isolated neutral Au–Au atom pair, lowest-lying state found, measured from the free-atom dissociation limit by scalar-relativistic ωB97M-V (remark: not checked against measurements) -> potential energy of interaction with the atoms 0.45 Å apart 8152.3 eV, potential energy of interaction with the atoms 0.5 Å apart 5651.0 eV, potential energy of interaction with the atoms 0.6 Å apart 2935.1 eV, potential energy of interaction with the atoms 0.7 Å apart 1642.8 eV, potential energy of interaction with the atoms 0.8 Å apart 959.2 eV, potential energy of interaction with the atoms 0.9 Å apart 579.0 eV
fifth transition state in the aqueous cleavage of the Si-O bond of SiF3-OB(OH)3⁻ (a cluster model of borosilicate glass) by HF, 3 further explicit waters, etchant at 1 mol/L, associative path; at this point: Si-O breaks by ωB97M-V/SMD//B3LYP-D4 -> WBI of the Si–O bond to the leaving group 0.07, IAO charge on the central Si atom 2.03 e, net atomic charge of the leaving O from IAO population analysis -0.76 e
the reaction C2H2* → 2 CH* on Rh(111) precovered with 4.0 I per nm², 1.01 nm² cell by rev-vdW-DF2 (remark: this method missed its lab check on clean surfaces' barriers; any barrier to entering the layer is left out; only an estimate, as no saddle converged) -> ETS relative to the gas-phase reactant -1.74 eV
SiGe (F-43m) with C on 3.12% of the Ge sites (7.3×10²⁰ cm⁻³), ordered alloy, periodic array of neutral dopants, at the undoped r2SCAN lattice, no spin-orbit coupling by DFT-r2SCAN (remark: not checked against measurements) -> L-valley offset from the conduction band edge in the undoped material 0.421 eV, L-valley energy shift with respect to the CB edge due to doping -0.029 eV
a parallel bilayer of H-MoTe2 in AbA BcB stacking, under a vertical pressure of 4 GPa, sites lettered from the bottom, anions in capitals by optB86b-vdW (remark: not checked against measurements) -> absolute VBM position (referenced to the vacuum above) -4.668 eV, CBM vs. vacuum (top surface) -4.063 eV
elementary step *SiH₂N(C(CH₃)(NCH(CH₃)₂))(CH(CH₃)₂) → *SiHN(C(CH₃)(NCH(CH₃)₂))(CH(CH₃)₂) + *H on the Co/Si termination of CoSi(100) by harmonic transition-state theory on rev-vdW-DF2 (remark: this method missed its lab check on barriers) -> 200 °C forward rate constant, log10(k/s⁻¹) 10.7, 300 °C forward rate constant, log10(k/s⁻¹) 11.1, 400 °C forward rate constant, log10(k/s⁻¹) 11.4, base-10 logarithm of the per-site reverse rate constant in s⁻¹ at 300 °C and unit coverages 12.3
cleavage of the Si-Cl bond in SiCl₃-Cl by aqueous F⁻, 3 additional explicit water molecules, 1 M etchant, associative mechanism by PBE0-D3(BJ)/SMD//B3LYP-D4 (remark: this method missed its lab check; in ωB97M-V/SMD it lies below a neighboring minimum, so is no barrier from that side) -> ΔG‡(TS1) vs. separated reactants (Si–F formation, 25 °C) 46.3 kJ mol⁻¹
adsorbed SiCl on the Ru/Si-terminated (110) surface of CsCl-type RuSi, lateral cell area: 0.97 nm² by RPBE//rev-vdW-DF2 (remark: not checked against measurements; the surface itself rearranges) -> E_f/adsorbate (mean) at 12.3 per nm², gas references SiH₄, HCl and H₂ 0.25 eV
gas-phase dissociative ionization e⁻ + TiCl2(NMe2)2 → TiCl(NMe2)2 + Cl⁺ + 2 e⁻ by ωB97M-V//ωB97X-D3(BJ) (remark: not checked against measurements) -> 0 K thermochemical threshold energy 17.36 eV
diamond cubic Si in No. 227, defect pair of substitutional Ge and an interstitial C atom, charge -1, Cs symmetry, local vibrational mode: the 2nd highest of 2 by DFT-r2SCAN -> harmonic vibrational frequency 866 cm-1, ω_harm (64-site cell, 1 k-point) 857 cm-1, harmonic vibrational wavenumber after ¹²C → ¹³C isotopic substitution of the defect's C 841 cm-1, harmonic wavenumber for ²⁸Si → ³⁰Si substitution at a site 1.76 Å from the C atom of the defect 860 cm-1
amorphous InGaZnO4 of low density (5.24 g/cm³), O atom (bonded to 1 In, 2 Ga and 1 Zn; 3.50 Å from the defect) at an O vacancy holding one H (charge +1; as H on metal; the missing O was bonded to 2 In and 1 Zn; nearest metals In at 2.0 Å, In at 2.1 Å, Zn at 2.2 Å, Zn at 3.1 Å and Ga at 3.2 Å) by DFT-r2SCAN (remark: not checked against measurements; a learned potential made the glass; without the cell's charged background, about 0.2 eV higher per unit of positive charge; with the core hole its sign may differ) -> initial-state O 1s core-level binding energy shift relative to the O average in the defect-free film -0.21 eV, O 1s BE shift (initial state only, same atom, defective minus pristine) -0.01 eV
gas-phase reaction WOCl2 → WCl2 + O by r2SCAN-D4//PBE0-D3(BJ) (remark: not checked against measurements; a ground state's spin is unsure) -> enthalpy of reaction at 298 K 748.9 kJ mol⁻¹
Ru(0001), with a quarter layer of O in hcp hollows (2×2), surface Ru atom (bonded to 9 Ru, and to Si of the adsorbate; 1.2 Å below the adsorbate-free surface's top heavy atom) beside reacted SiCl4 (split into Cl2Si (on O and Ru) and 2 × Cl (on Ru)), coverage 0.99 per nm² by r2SCAN+rVV10 (remark: other products may be lower) -> shortest Ru-Ru bond distance 2.55 Å, d_max(Ru–Ru) 2.81 Å, d(Ru–Si_ads) 2.32 Å
Si₃₂P₄O₇₄ model of phosphosilicate glass with one phosphorus atom per eight silicon atoms, reaction Si-O + HF → Si-F + H-O of one molecule with one Si-O bond, one bond chosen as representative, 1.6 Å long, coordination 4 O at the attacked Si and 2 Si at the leaving O, angle at that O 156° by transition-state theory on r2SCAN+rVV10 (remark: not checked against measurements; the glass is a bond-switching model; no tunnelling or back reaction) -> common logarithm of the preexponential factor A in s⁻¹ (T = 900 °C, zero-point contribution included) 11.6
baddeleyite-type HfO₂, Fe substituting for Hf, energetically preferred configuration in each charge state by DFT-r2SCAN (remark: the spin is unsure; not checked against measurements) -> transition level ε(0/-) measured from the VBM 0.60 eV, pressure derivative of the (0/-1) level position above the valence-band maximum 12 meV/GPa, d[EC − ε(0/-1)]/dP -6 meV/GPa
free-standing 2H-WS₂ monolayer with an adsorbed Y atom by rev-vdW-DF2 (remark: the same atoms are lower as another defect; not checked against measurements) -> neutral formation energy referenced to hcp Y 2.26 eV